Computed values

* Pt₂Fe in P-3m1: GGA-PBE density 16.84 g/cm³, mean distance to the nearest neighbour 2.648 Å, lattice constant a 2.752 Å, lattice constant c 6.701 Å, mean distance from the Pt site to its 12 nearest neighbours 2.771 Å
* ordered Ge₀.₂₅Si₀.₇₅O₂ in P2/m: rigid-ion Morse (force field) volume 8.6 Å³/atom
* GaLu₂Mg in Fm-3m, at the lattice parameters of MgLu₂Al: vdW-DF-cx density of states within about 0.2 eV of the Fermi level 0.615 states/eV per atom, mean Fermi velocity 3.980 10⁵ m/s
* Pd₃Co₅Fe₈ in Cmm2, under biaxial strain of +1.5% in the (001) plane: GGA-PBE lattice constant a 5.606 Å, lattice constant b 8.536 Å, lattice constant c 8.472 Å, density 8.689 g/cm³, mean distance to the nearest neighbour 2.448 Å, shortest distance from Fe to its first shell of neighbours 2.393 Å